Computed values

1. Be2MnCo [Fm-3m]: r2SCAN+rVV10 magnetic moment 0.84 Bohr magnetons per atom
2. nickel(II) tungstate [P2/c], uniaxial strain ε = -1.2% along [001]: mBJ magnetic moment 0.33 Bohr magnetons per atom
3. L12 Fe3Ga: PBEsol magnetic moment 1.74 Bohr magnetons per atom
4. double perovskite Sc2MnNiO6: r2SCAN magnetic moment 0.50 Bohr magnetons per atom